When a niobium-for-lead substitution (NbPb) in B1 lead(II) sulfide is calculated with r2SCAN+rVV10, the distance from the Nb atom to its nearest neighbour, S (charge +3) is 2.49 Å and the displacement of the Nb atom from the lattice site (charge +3) is 0.00 Å.